Computed values

Bi₃CoMn₂S₆ (No. 12)
functional: DFT-PBEsol
net magnetization: 0.34 Bohr magnetons per atom

Ta2VFe3 (P63/mmc), (10-10) surface, 12.6 Å film
functional: DFT-PBEsol
net magnetization: 0.46 Bohr magnetons per atom

CuUSb₂(100) surface (No. 129), 6.4 Å thick
functional: DFT (LDA)
net magnetization: 0.57 Bohr magnetons per atom

fcc Tm
functional: DFT-r2SCAN
net magnetization: 1.64 Bohr magnetons per atom
experimental value: Tm (P63/mmc): saturation moment per atom 7 μB (extrapolated to 0 K)

Ga₄Co₃Mn(110) surface (No. 123), 7.9 Å thick
functional: HSEsol
net magnetization: 1.03 Bohr magnetons per atom

MnRb₂I₆ (No. 225)
functional: WC
net magnetization: 0.34 Bohr magnetons per atom

Ni₃Fe₂Mn(100) surface (No. 12), 14.9 Å thick
functional: SOGGA
net magnetization: 1.80 Bohr magnetons per atom

Cu₄Co, slab cut parallel to the (0001) plane, parent-cubic {111} orientation, with a thickness of about 10 Å
functional: MS-B86bl
net magnetization: 0.33 Bohr magnetons per atom

VFeO₄-IV(001) surface, 7.1 Å thick
functional: DFT-HSE06
remark: not the ground state
net magnetization: 0.83 Bohr magnetons per atom

WNiO₄ (No. 14)
functional: HSEsol
net magnetization: 0.33 Bohr magnetons per atom

MnKF₄ (No. 14)
functional: DFT-r2SCAN
net magnetization: 0.67 Bohr magnetons per atom

Ba3IrO6 (C2/m), (010) surface, 6.0 Å film
functional: DFT-HSE06
remark: not the ground state
net magnetization: 0.30 Bohr magnetons per atom

Ga₃Fe₇(110) surface (No. 12), 10.5 Å thick
functional: DFT-HSE06
net magnetization: 1.99 Bohr magnetons per atom

Sn₂Rh₂Ce(100) surface (No. 129), 6.6 Å thick
functional: DFT-PBEsol
net magnetization: 0.15 Bohr magnetons per atom

Co₅RhMoW (No. 38)
functional: DFT-PBEsol
net magnetization: 0.20 Bohr magnetons per atom

Pt₂FeW (No. 123)
functional: DFT-PBEsol
net magnetization: 0.83 Bohr magnetons per atom

Co₃FeSi₂ (No. 12)
functional: DFT-PBEsol
net magnetization: 0.69 Bohr magnetons per atom

Sc3Co2Pd (P4/mmm), (110) surface, 4.4 Å film
functional: BEEF-vdW
net magnetization: 0.03 Bohr magnetons per atom

CsCo3O6 (C2/m), (010) surface, 8.4 Å film
functional: r2SCAN+rVV10
net magnetization: 0.40 Bohr magnetons per atom

AgCeSi₂(001) surface (No. 63), 8.3 Å thick
functional: DFT-PBEsol
net magnetization: 0.17 Bohr magnetons per atom

Ru2Co3, (001) film, about 13 Å thick ({110} on the underlying cubic axes), with Ir for the outermost Ru
functional: PBEsol+SOC
net magnetization: 0.95 Bohr magnetons per atom

Al₄NiRh₅(110) surface (No. 123), 6.3 Å thick
functional: DFT-HSE06
net magnetization: 0.20 Bohr magnetons per atom

Al₄Ni₂PtCo(110) surface (No. 99), 4.1 Å thick
functional: PBEsol+SOC
net magnetization: 0.19 Bohr magnetons per atom

FeV₄Ge₃ (No. 140)
functional: BEEF-vdW
net magnetization: 0.28 Bohr magnetons per atom